Simulation summary

Crystal & Space group & Theory & net magnetic moment μ [μB per atom] \\
\hline
tavorite LiMg(SO$_4$)F & - & DFT (r2SCAN) & 0.00 \\
PCl$_9$ & C2, #5 & r2SCAN+D4 & 0.00 \\
V$_2$SiO$_4$ & Pmma, #51 & r2SCAN+U & 0.00 \\
ThPtSn & F-43m & DFT-PBE & 0.00 \\
Na2NiAs2 & Cmcm & DFT (r2SCAN) & 0.00 \\
CoMnCrO$_4$ & C2/c, #15 & r2SCAN+U & 0.57 \\
Cs$_2$NaP$_7$ & Cc, #9 & r2SCAN+rVV10 & 0.00 \\
LuPt2Si & Pnma & DFT (r2SCAN) & 0.00 \\
CuNi$_4$O$_8$ & Cm, #8 & DFT (r2SCAN) & 0.00 \\
Mn$_2$WF$_7$ & P-1, #2 & r2SCAN+U & 0.00 \\
Ba$_3$PoO$_6$ & P2$_1$/c, #14 & r2SCANh & 0.00 \\
InGaTe$_2$ & Cm, #8 & DFT (r2SCAN) & 0.00 \\